Q: What does PBE give for Ga6Pd7U4 (Im-3m)?
A: The formation energy from the elements is -0.36 eV per atom.

Task: estimate the PBE result for PbPd2Lu2 (P4/mbm).
Answer: formation energy from the elements -0.80 eV per atom